First-principles data

A surface Ir atom (bonded to 9 Ir, and to C of the adsorbate; 0.2 Å above the adsorbate-free surface's top heavy atom; one of 2 alike) beside reacted Cr(CO)6 (split into C4CrO4 (on Ir) and 2 × CO (on Ir)) on bare Ir(111) surface (adsorption density 0.98 nm⁻²) was studied in r2SCAN+rVV10 (remark: other products may be lower), where its shortest bond length Ir-Ir equals 2.71 Å, its longest bond length Ir-Ir equals 2.86 Å and its bond length Ir-C (to the adsorbate) equals 1.84 Å.